Calculated properties

GaAlS3 (Cmc21, #36), 600 K by r2SCAN+rVV10 -> κ_ph ∥ a 5.7 W/m·K, κ_L along b 0.89 W/m·K, lattice thermal conductivity along [001] 5.7 W/m·K
HoAgTe2 (P-421m, #113) by HSE06 -> intrinsic a-axis thermopower at 900 K 324 μV K⁻¹, Seebeck tensor component S_cc at 900 K without doping -221 μV K⁻¹
zinc orthostannate (P4122, #91), hole-type charge carriers by r2SCAN+SOC -> thermoelectric power (TEP) at 600 K with doping of 1e+18 per cubic centimetre 850 μV K⁻¹, thermoelectric power (TEP) at 600 K with doping of 1e+19 per cubic centimetre 652 μV K⁻¹, thermoelectric power (TEP) at 600 K with doping of 1e+20 per cubic centimetre 454 μV K⁻¹, thermoelectric power (TEP) at 600 K with doping of 1e+21 per cubic centimetre 256 μV K⁻¹
Sr3CaIrO6 (R-3c) by r2SCAN -> rms vibrational amplitude of strontium in the c direction at 298 K 0.075 Å, rms thermal displacement of Sr atoms normal to the c axis at 298 K 0.078 Å, rms vibrational amplitude of calcium in the c direction at 298 K 0.064 Å, rms thermal displacement of Ca atoms normal to the c axis at 298 K 0.078 Å, rms vibrational amplitude of iridium in the c direction at 298 K 0.052 Å, rms thermal displacement of Ir atoms normal to the c axis at 298 K 0.058 Å
NaCa4(BO3)3 (Ama2, #40) by r2SCAN -> nearest-neighbour bond length d(B–O) 1.36 Å, nearest-neighbour bond length d(Ca–O) 2.33 Å, nearest-neighbour bond length d(Na–O) 2.42 Å
CdSnAsP (R3m, #160) by r2SCAN+rVV10 -> formation energy -0.12 eV per atom
BiMgO3 (R3, #146) by r2SCAN (remark: signs depend on the cell's orientation) -> piezoelectric matrix element e11 (stress-charge form) 0.06 C m⁻², piezoelectric matrix element e14 (stress-charge form) 0.02 C m⁻², piezoelectric matrix element e15 (stress-charge form) -0.26 C m⁻², piezoelectric matrix element e22 (stress-charge form) 0.21 C m⁻², piezoelectric matrix element e31 (stress-charge form) -0.76 C m⁻², piezoelectric matrix element e33 (stress-charge form) -0.55 C m⁻²
Ba2La2O5 (Pnma, #62) by r2SCAN -> Ba phonon band center 94 1/cm, La phonon band center 133 1/cm, O phonon band center 288 1/cm
Sr2ScAlSe5 (Cmc21, #36) by r2SCAN+rVV10 and r2SCAN -> stiffness coefficient c44 22.7 GPa, stiffness coefficient c55 38.7 GPa, stiffness coefficient c66 30.8 GPa
VP2 (C2/m) by r2SCAN -> formation energy -0.66 eV per atom
TaSbF10 (P-1), electrons by r2SCAN+SOC -> thermoelectric power (TEP) at 900 K with doping of 1e+18 per cubic centimetre -677 μV K⁻¹, thermoelectric power (TEP) at 900 K with doping of 1e+19 per cubic centimetre -479 μV K⁻¹, thermoelectric power (TEP) at 900 K with doping of 1e+20 per cubic centimetre -283 μV K⁻¹, thermoelectric power (TEP) at 900 K with doping of 1e+21 per cubic centimetre -104 μV K⁻¹
tetragonal YOF (P4/nmm), electrons by HSE06+SOC -> thermoelectric power (TEP) at 300 K with doping of 1e+18 per cubic centimetre -416 μV K⁻¹, thermoelectric power (TEP) at 300 K with doping of 1e+19 per cubic centimetre -225 μV K⁻¹, thermoelectric power (TEP) at 300 K with doping of 1e+20 per cubic centimetre -92 μV K⁻¹, thermoelectric power (TEP) at 300 K with doping of 1e+21 per cubic centimetre -79 μV K⁻¹
Ge2O3F2 (P-1, #2) by r2SCAN -> phonon free energy at 50 K 75 meV atom⁻¹, phonon free energy at 100 K 75 meV atom⁻¹, phonon free energy at 200 K 69 meV atom⁻¹, phonon free energy at 298 K 56 meV atom⁻¹, phonon free energy at 600 K -18 meV atom⁻¹, phonon free energy at 1000 K -170 meV atom⁻¹
SrSnS2 (Cm, #8) by r2SCAN+rVV10 -> upper bound to the double-well depth of the polar distortion 20.8 meV atom⁻¹, E_nonpolar − E_polar 20.8 meV atom⁻¹
Rb3Cu2Cl7 (Ccce, #68), 300 K by r2SCAN+rVV10 -> frequency at 50% cumulative lattice thermal conductivity 29 1/cm, frequency at 90% cumulative lattice thermal conductivity 91 1/cm
Ba2InAsS5 (Cmc21) by r2SCAN+rVV10 (remark: has imaginary modes) -> min. phonon freq. (imag. as negative) -152 1/cm, maximum phonon wavenumber 381 1/cm, highest LO phonon frequency at Γ 381 1/cm
pyrite-type NiSe2 (Pa-3) by r2SCAN -> energy above hull (E_hull) 0.0 meV atom⁻¹, atomization energy per atom 3.56 eV per atom, density 6.55 g/cm³ [experiment: density = 6.7948 g/cm³ (300 K)]
Pd2Zn (Pnma, #62) by r2SCAN -> phonon energy at which the cumulative resistivity at 77 K reaches 50% of its total 12 meV
SBN50 (P4/mmm, #123), mobile electrons by HSE06+SOC -> (S²σ/τ)_max at T = 300 K 22 ×10¹⁰ W/(m K² s), (S²σ/τ)_max at T = 600 K 63 ×10¹⁰ W/(m K² s), (S²σ/τ)_max at T = 900 K 100 ×10¹⁰ W/(m K² s)
hexagonal Mn3Sn (P63/mmc) by r2SCAN -> √⟨u²⟩ per Cartesian component for Mn at 0 K 0.046 Å, √⟨u²⟩ per Cartesian component for Sn at 0 K 0.036 Å
PtP2S6 (C2, #5) by r2SCAN+rVV10 and r2SCAN -> stiffness coefficient c46 -0.8 GPa
TbRhSi3 (I4mm, #107) by r2SCAN+SOC (remark: The undoped crystal's own electrons and holes change the coefficient by 10 μV/K or more up to 10²¹ per cm³ at 300 K, up to 10²¹ at 600 K and up to 10²¹ at 900 K, and the second set's often at heavier doping and lower temperature too. Those values hang on the overlap, and on giving electrons and holes the same relaxation time. In the DFT code and without spin-orbit coupling, HSE06 gives these bands no gap) -> σ_a/τ (undoped, 300 K) 430 ×10¹⁸ per Ω m s, σ_a/τ (undoped, 600 K) 430 ×10¹⁸ per Ω m s, σ_a/τ (undoped, 900 K) 430 ×10¹⁸ per Ω m s, σ_c/τ (undoped, 300 K) 330 ×10¹⁸ per Ω m s, σ_c/τ (undoped, 600 K) 330 ×10¹⁸ per Ω m s, σ_c/τ (undoped, 900 K) 330 ×10¹⁸ per Ω m s
tetragonal tungsten disilicide (I4/mmm, #139), mobile electrons by HSE06+SOC -> thermoelectric power (TEP) at 900 K with doping of 1e+18 per cubic centimetre 0 μV K⁻¹, thermoelectric power (TEP) at 900 K with doping of 1e+19 per cubic centimetre 0 μV K⁻¹, thermoelectric power (TEP) at 900 K with doping of 1e+20 per cubic centimetre 0 μV K⁻¹, thermoelectric power (TEP) at 900 K with doping of 1e+21 per cubic centimetre -6 μV K⁻¹
MgCd3O4 (P-43m), holes by HSE06+SOC -> (S²σ/τ)_max at T = 300 K 49 ×10¹⁰ W/(m K² s), (S²σ/τ)_max at T = 600 K 72 ×10¹⁰ W/(m K² s), (S²σ/τ)_max at T = 900 K 78 ×10¹⁰ W/(m K² s)